Computed values

DD-PBE0 on HSE06 geometries predicts that a pair made of Zn substituting for Ga and Sc substituting for Ga in wurtzite gallium mononitride in #186 (charge 0, spin 1/2, about Cs symmetry, nucleus: Ga with 4 N at 1.93 to 1.96 Å, 1.95 Å from the atom with the most spin, mean of 2 alike) (remark: the isotropic part lacks core polarization) has an isotropic hf interaction constant a of ⁶⁹Ga of -80.2 MHz and a ⁶⁹Ga anisotropic hyperfine parameter b (A∥ = a + 2b) of 1.81 MHz.